DFT results

CuMn2LiAs2 in P4/nmm, no. 129; r2SCAN; average volume per atom 16.2 Å^3/atom
Sn3GaCa5 in P6_3/mcm, no. 193; r2SCAN; D_calc 4.01 g/cm3; decomposition energy (negative if stable) 86 meV/atom; atomization energy per atom 3.21 eV atom⁻¹; DOS at E_F 0.62 per eV per atom
Fe2O2Br in Immm, no. 71; r²SCAN+rVV10; net magnetization 0.00 μB per atom
KRuC2O6 in R-3, no. 148; r2SCAN; net magnetization 0.00 μB per atom